Simulation summary

| Formula | Symmetry | Functional | Volume [Å³/atom] |
|---|---|---|---|
| Zr₂FePtAs₂ | I4̄2d, tetragonal | MACE-MPA-0 (machine-learned potential) | 18.1 |